Simulation summary

WB2/H-terminated diamond(001) was studied in r2SCAN with HSE06 band edges (remark: this method failed its lab check), where its barrier height ΦBn equals 4.91 eV and its barrier height ΦBp equals 0.39 eV.
Within r2SCAN with HSE06 band edges, Tb/3C-SiC(001) (remark: this method failed its lab check; 4f levels left out) is found to have a barrier height ΦBn of 0.50 eV and a barrier height ΦBp of 1.72 eV. Experiment gives Tb on SiC (3C) a Schottky barrier for electrons of 0.35 eV (n-type, as-deposited contact).
Nb6C5/InGaP2(110) was studied in r2SCAN with HSE06 band edges (remark: this method failed its lab check), where its barrier height ΦBn equals 0.76 eV and its barrier height ΦBp equals 0.97 eV.
Within r2SCAN with HSE06 band edges, ZrBi/6H-SiC(0001) (remark: this method failed its lab check) is found to have a barrier height ΦBn of 0.69 eV and a barrier height ΦBp of 2.22 eV.
Within r2SCAN+rVV10 with HSE06 band edges, tetragonal Ba2Nb5O9(001) deposited on orthorhombic PtO2(110) (remark: this method failed a lab check: a barrier's change between two metals on one substrate) is found to have a barrier height ΦBn of 1.09 eV and a barrier height ΦBp of 1.02 eV.
Within r2SCAN+rVV10 with HSE06 band edges, cubic HfB12(110) deposited on tetragonal CdZnTe2(100) [zincblende (110)] (remark: this method failed a lab check: a barrier's change between two metals on one substrate) is found to have a barrier height ΦBn of 0.87 eV and a barrier height ΦBp of 0.66 eV.
Within r2SCAN+rVV10 with HSE06 band edges, P63/mmc V2AlC(0001) on P-4m2 InGaAs2(100) [zincblende (110)] (remark: this method failed a lab check: a barrier's change between two metals on one substrate) is found to have a barrier height ΦBn of 0.33 eV and a barrier height ΦBp of 0.22 eV.
Within r2SCAN+rVV10 with HSE06 band edges, TiN(001) on top of LaAlO3(11−20) (rhombohedral perovskite structure) is found to have a barrier height ΦBn of 0.71 eV.
I41md TaAs(101) on F-43m InSb(110) was studied in r2SCAN+rVV10 with HSE06 band edges (remark: this method failed a lab check: a barrier's change between two metals on one substrate), where its barrier height ΦBn equals -0.12 eV and its barrier height ΦBp equals 0.21 eV.
Within r2SCAN with HSE06 band edges, RhTe/ZnTe(001) (remark: this method failed its lab check) is found to have a barrier height ΦBn of 1.85 eV and a barrier height ΦBp of 0.11 eV.
single-layer ZrSe3 in contact with Os(10-10) was studied in r2SCAN+rVV10 with HSE06 band edges (remark: the sheet didn't stay whole; this method failed a lab check: a barrier's change between two contacts, against spectra), where its barrier height ΦBn equals 0.267 eV and its barrier height ΦBp equals 0.956 eV.
WGe2/Ge(001) was studied in r2SCAN with HSE06 band edges, where its barrier height ΦBn equals 0.57 eV and its barrier height ΦBp equals 0.08 eV.